First-principles data

We ran r2SCAN molecular dynamics on the recoil ejection of SiF from the surface of reconstructed F-terminated a-SiO2 surface (T = 0 K, supercell area 1.45 nm², outward normal recoil of the whole SiF species, with its Si atom 1.22 Å deeper than the topmost atom and 3 Si–O bonds to the surface) (remark: not checked against measurements; a learned potential made the glass; the threshold for a recoil of one of its atoms alone could be quite different) and found that its threshold recoil energy (at which the Si leaves as SiFO) is 22.5 eV.